First-principles data

BEEF-vdW gives a (11-20)-oriented CaLa₂Ir surface (R-3m, #166) (thickness t = 8.3 Å) an electron work function of 3.0 eV.

HISS gives a (110)-oriented TaNbCrFe surface (P4mm, #99) (thickness t = 4.3 Å) an electron work function of 4.6 eV.

r²SCAN predicts that the (10-11) surface of LaAl2C2 (P-3m1) (5.5 Å film) has an electron work function of 2.1 eV.

r2SCAN+D3(BJ)-ATM+SOC predicts that a free-standing 2D crystal of Hf₂TaSe₃Te₃ (Cm, #8) (1L) has an electron work function of 4.7 eV.

HSE06 gives a (100)-oriented Sc₂Pd₂Ge surface (C2/c, #15) (thickness t = 8.5 Å) an electron work function of 3.1 eV.

HSE06 predicts that a (100)-oriented Nb₃Ru₄Cu surface (I4/mmm, #139) (thickness t = 11.0 Å) has an electron work function of 4.6 eV.

HSE06 gives a film with its surfaces parallel to the (100) planes of CaVO₃ (~8 Å thick, outermost O replaced by S) (remark: doubtful) an electron work function of 5.7 eV.

r²SCAN gives a film with its surfaces parallel to the (001) planes of Ti₅O₂ (~8 Å thick) an electron work function of 3.0 eV.